Simulation summary

According to HSE06, F at the O position (F_O) (site 5 of 6) in triclinic Hf3 O12 Sr4 Ti1 (P1̄) (on 1 of 24 sublattice sites) has a calculated maximum gap around the Fermi energy of 4.353 eV and a calculated E_LUMO − E_HOMO of 0.000 eV.
According to r²SCAN+D3(BJ), monoclinic As1 Cu1 F5 (C2/c) (remark: not the ground state) has a max. atomic spin moment ms of 0.788 Bohr magnetons.
According to HSE06, Y5GaAl4 (P4/mmm) has a DOS within ~0.2 eV of EF of 0.295 states/eV per atom.
According to r²SCAN+SOC, Hf2Fe3Sn (P63/mmc) has a DOS within ~0.4 eV of EF of 0.521 states/eV per atom, a max. atomic spin moment ms of 2.118 Bohr magnetons and a highest atom-resolved orbital moment mL in absolute value of 0.079 Bohr magnetons.
At the PBEsol level, a (110)-oriented film of Pd8 Te1 (film thickness ~12 Å) shows a DOS within ~0.2 eV of EF of 1.095 states/eV per atom.
According to MS-PBEl, the rhombohedral Ag1 Ba1 Zn2 (112̄0) surface (R3̄m) (film thickness 4.5 Å) has a calculated electronic band gap of 0.0 eV.
According to PBEsol, a (010)-oriented film of La2 O1 S2 (approximately 8 Å thick, indexed in the ordered unit cell, with Te on the outermost S sites) has a calculated direct band gap of 0.566 eV.
According to HSE06, Rh at the Ga position (Rh_Ga) in hexagonal YGaO₃ (P6₃cm) (on 1 of 6 sublattice sites) has a unit-cell parameter a of 6.073 Å, a c-axis lattice parameter of 11.64 Å, a ⟨dNN⟩ (dopant site, 5-fold coordination) of 2.064 Å and a change in cell volume per atom of 1.218 %.
According to r²SCAN, δ-AuSn (P63/mmc) has a DOS within ~0.4 eV of EF of 0.307 states/eV per atom.
At the r²SCAN+SOC level, the tetragonal Ru2 Ta1 (001) surface (I4₁/amd) (film thickness 12.0 Å) shows a DOS within ~0.2 eV of EF of 0.868 states/eV per atom.
At the HSE06 level, tetragonal Mg1 Mo1 Zr2 (P4/mmm) (remark: doubtful: it includes the strain energy of another functional's geometry) shows a formation energy per atom of 0.0 eV/atom.
At the HSE03 level, the (11-20) surface of hcp Au (P63/mmc) (7.1 Å film) (remark: doubtful) shows a DOS within ~0.2 eV of EF of 0.216 states/eV per atom.